Simulation summary

[r²SCAN] ThZr5Ge2O16 in P-42m, tetragonal, (110) surface plane: surface energy γ = 1.65 J/m^2